Computed values

Crystal; Symmetry; System; Method; Remark; Surface energy [J/m2]
(112̄0)-oriented Ni₃Co surface; R3̄m; 4.9 Å film; MACE-MPA-0 (machine-learned potential); -; 2.6
(0 0 1)-oriented Fe₂NiSe₄ surface; C2/m; 5.2 Å film; GGA-PBEsol; -; 0.7
Ni2SnSb; P-6m2; (11-20) surface, 5.9 Å film; OFR2; doubtful: it includes the strain energy of another functional's geometry; 1.3
(1 0 0)-oriented CuLa₃ surface; Pnma; 10.5 Å film; r2SCAN meta-GGA; -; 0.9
(1 1 0)-oriented half-Heusler RhMnSb surface; -; 4.2 Å film; SevenNet-0 (machine-learned potential); -; 1.3
(112̄0)-oriented Cu₂SrSe₂ surface; P3̄m1; 10.3 Å film; HISS; doubtful: it includes the strain energy of another functional's geometry; 0.5
(0 1 0)-oriented AuAg₃S₂ surface; Ibam; 6.3 Å film; r2SCAN meta-GGA; -; 0.3
(1 0 1)-oriented Al₂BaTe₄ surface; P4/nbm; 13.1 Å film; HSE06 hybrid DFT; -; 0.4
(0 1 0)-oriented Zn₂SrK₂S₄ surface; C2/m; 6.0 Å film; PBEsol+D3(BJ); doubtful: it includes the strain energy of another functional's geometry; 0.9
(101̄0)-oriented CoTi₆Se₂ surface; P6̄2m; 17.8 Å film; GGA-PBEsol; -; 1.5
(112̄0)-oriented Cu₃NiSr₂Si₂ surface; P3m1; 6.1 Å film; GGA-PBEsol; -; 1.2
(1 1 0)-oriented ordered Cd₀.₅Zn₀.₅Te surface; Pmc2₁; 7.7 Å film; GGA-PBEsol; -; 0.2
Pd4Cu3Ga2; P-3m1; (10-10) surface, 14.5 Å film; PET-OMat-S (machine-learned potential); -; 1.4
ScRh2Si; I4/mmm; (100) surface, 6.2 Å film; GGA-PBEsol; -; 1.9
(1 1 0)-oriented Pt₄Co surface; I4/m; 4.3 Å film; MEAM (force field); -; 2.7
(0 1 0)-oriented HfSc₅N₆ surface; C2/m; 4.7 Å film; GGA-PBEsol; -; 3.1